[PET-OMat-S (machine-learned potential)] FeNa6S4 (P63mc, hexagonal): volume = 21.8 Å3/atom
[HSE06+D3(BJ)] C8H5ClN4 (P-1, triclinic), +0.5% biaxial strain in the (001) plane: calculated lowest direct bandgap = 3.983 eV
[SevenNet-l3i5 (machine-learned potential)] Al5Pt3 (Cmmm, orthorhombic): lowest zone-centre optic mode frequency (negative when imaginary) = 33.55 cm-1
[MACE-MPA-0 (machine-learned potential)] Sn2Sc2Ba2O (I4/mmm, tetragonal): volume = 27.5 Å3/atom
[DFT-r2SCAN] metacinnabar (mercury(II) sulfide), +1.5% biaxial strain in the (001) plane, other dimensions held: average distance from each atom to its closest neighbor = 2.597 angstrom, minimum first-shell distance around Hg = 2.597 angstrom, first-shell Hg bond distance (max.) = 2.597 angstrom
[HSE06+D3] 3R-WS2 (R3m), +1% uniaxial strain along [1-100]: average lateral strain = -0.169 %
[DFT-PBEsol] Sn4AuNi2 (R-3m, rhombohedral), at 8 GPa: volume = 18.2 Å3/atom
[AM05] Mo4Ta3Nb2 (P-3m1, trigonal), on the lattice of Nb2W3Mo4: electronic DOS in a window of about ±0.2 eV centered on the Fermi energy = 0.669 states/eV per atom